Calculated properties

r2SCAN+D3(BJ) run on CuAu-ordered AlCuSe2 finished: density = 4.891 g/cm³, mean distance to the nearest neighbour = 2.454 Å, lattice constant a = 3.862 Å, lattice constant c = 5.656 Å, shortest distance from Cu to another atom = 2.454 Å; vs measured: AlCuSe2 (chalcopyrite, I-42d): density = 4.7 g/cm³